Simulation summary

At the HSE level, a (100) slab of ZnAcAsO (P4/nmm) (slab thickness = 4.1 Å) shows an ionization potential of 4.59 eV.